Compound; Symmetry; Method; ΔE_vac across an isolated layer [eV]
ZrMo3Te6I2; P63/mmc; r2SCAN+rVV10; 0.00
2H-MoS2; P6_3/mmc; r2SCAN+rVV10; 0.00